First-principles data

We ran r²SCAN+rVV10 on Y4GeBi2 in I-42d and found that its Y–Ge nearest-neighbor distance is 2.88 Å and its Y–Bi nearest-neighbor distance is 3.09 Å. When Ag2In in Cmcm is calculated with r2SCAN, the Ag–Ag nearest-neighbor distance is 2.92 Å and the Ag–In nearest-neighbor distance is 2.95 Å.